tetragonal (P42/nmc) Hf0.5Zr0.5O2 with La on 6.25% of the cation sites and compensating vacancies on 1.56% of the O sites, clamped to the polar phase's (111) plane at 0% biaxial strain, in its own lowest orientation, one quasi-random Hf15Zr15La2O63 cell by r²SCAN+rVV10 (remark: this method missed its lab check; the tetragonal cell is distorted, and is tetragonal only on average) -> one third of the trace of the static dielectric tensor at fixed strain 40.1, out-of-plane static permittivity at fixed strain, fourfold axis about 55° from the film normal 38.6, lowest principal static dielectric constant at constant strain 22.7, middle eigenvalue of the static dielectric tensor at fixed strain 48.0, ε_max^S (static, largest principal value) 49.5